Computed values

Task: estimate the r2SCAN meta-GGA result for BeP$_4$Si$_2$Zn [I$\bar{4}$, No. 82].
Answer: total (electronic + ionic) dielectric constant 10.6

Q: What does r2SCAN meta-GGA give for GeO$_8$SiZn$_4$ [F$\bar{4}$3m, No. 216]?
A: The total (electronic + ionic) dielectric constant is 11.8.